Simulation summary

Compound, System, Theory, Remark, Result
amorphous InGaZnO4 of low density (5.53 g/cm³), "24 Zn atoms, defect-free, quenched sample 1", LAK on r²SCAN geometries, such values missed their lab check; a learned potential made the glass, mean absolute ⁶⁷Zn NQCC (C_Q) over all Zn nuclei 21.7 MHz; mean absolute ⁶⁷Zn quadrupolar coupling constant C_Q over the 20 sites coordinated by 4 O atoms 22.0 MHz; mean absolute ⁶⁷Zn quadrupolar coupling constant C_Q over the 4 sites coordinated by 5 O atoms 19.9 MHz
amorphous In-Ga-Zn oxide (In:Ga:Zn = 1:1:2), "36 Zn atoms, defect-free, quenched sample 4", r²SCAN with semicore states, such values missed their lab check; a learned potential made the glass, mean absolute ⁶⁷Zn NQCC (C_Q) over all Zn nuclei 23.5 MHz; mean absolute ⁶⁷Zn quadrupolar coupling constant C_Q over the 25 sites coordinated by 4 O atoms 23.1 MHz; mean absolute ⁶⁷Zn quadrupolar coupling constant C_Q over the 9 sites coordinated by 5 O atoms 18.2 MHz
amorphous indium gallium zinc oxide with an atomic ratio of In:Ga:Zn = 1:4:1, "12 Zn atoms, defect-free, melt-quenched sample 2", r²SCAN, such values missed their lab check; a learned potential made the glass, mean absolute ⁶⁷Zn NQCC (C_Q) over all Zn nuclei 18.5 MHz; mean absolute ⁶⁷Zn quadrupolar coupling constant C_Q over the 7 sites coordinated by 4 O atoms 21.9 MHz; mean absolute ⁶⁷Zn quadrupolar coupling constant C_Q over the 5 sites coordinated by 5 O atoms 13.8 MHz
amorphous indium gallium zinc oxide with an atomic ratio of In:Ga:Zn = 4:1:1, pristine structure, HSE06 on r²SCAN geometries, such values missed their lab check; a learned potential made the glass, mean size of the quadrupole coupling C_Q of ⁶⁷Zn (highest of 4 quenched samples) 30.9 MHz; scatter (1σ) of the mean size of the quadrupole coupling C_Q of ⁶⁷Zn (over 4 quenched samples) 4.2 MHz; mean size of the quadrupole coupling C_Q of ⁷¹Ga (mean over 4 quenched samples) 16.4 MHz; mean size of the quadrupole coupling C_Q of ⁷¹Ga (lowest of 4 quenched samples) 14.1 MHz; mean size of the quadrupole coupling C_Q of ⁷¹Ga (highest of 4 quenched samples) 18.1 MHz; scatter (1σ) of the mean size of the quadrupole coupling C_Q of ⁷¹Ga (over 4 quenched samples) 1.7 MHz
amorphous In-Ga-Zn oxide (In:Ga:Zn = 3:1:1), "14 Zn atoms, defect-free, quenched sample 4", r²SCAN, such values missed their lab check; a learned potential made the glass, mean absolute ⁶⁷Zn NQCC (C_Q) over all Zn nuclei 19.4 MHz; mean absolute ⁶⁷Zn quadrupolar coupling constant C_Q over the 10 sites coordinated by 4 O atoms 20.0 MHz; mean absolute ⁶⁷Zn quadrupolar coupling constant C_Q over the 4 sites coordinated by 5 O atoms 17.8 MHz
amorphous indium gallium zinc oxide with an atomic ratio of In:Ga:Zn = 5:1:3, "24 Zn atoms, defect-free, melt-quenched sample 2", r²SCAN with semicore states, such values missed their lab check; a learned potential made the glass, mean absolute ⁶⁷Zn NQCC (C_Q) over all Zn nuclei 22.1 MHz; mean absolute ⁶⁷Zn quadrupolar coupling constant C_Q over the 17 sites coordinated by 4 O atoms 24.8 MHz; mean absolute ⁶⁷Zn quadrupolar coupling constant C_Q over the 7 sites coordinated by 5 O atoms 15.6 MHz
amorphous Ga-Zn oxide (Ga:Zn = 5:1), "12 Zn atoms, defect-free, quenched sample 2", LAK on r²SCAN geometries, such values missed their lab check; a learned potential made the glass, mean absolute ⁶⁷Zn NQCC (C_Q) over all Zn nuclei 23.5 MHz; mean absolute ⁶⁷Zn quadrupolar coupling constant C_Q over the 8 sites coordinated by 4 O atoms 25.7 MHz; mean absolute ⁶⁷Zn quadrupolar coupling constant C_Q over the 4 sites coordinated by 5 O atoms 19.0 MHz
amorphous indium gallium zinc oxide with an atomic ratio of In:Ga:Zn = 2:1:1, "18 Zn atoms, defect-free, melt-quenched sample 2", LAK on r²SCAN geometries, such values missed their lab check; a learned potential made the glass, mean absolute ⁶⁷Zn NQCC (C_Q) over all Zn nuclei 24.7 MHz; mean absolute ⁶⁷Zn quadrupolar coupling constant C_Q over the 13 sites coordinated by 4 O atoms 23.5 MHz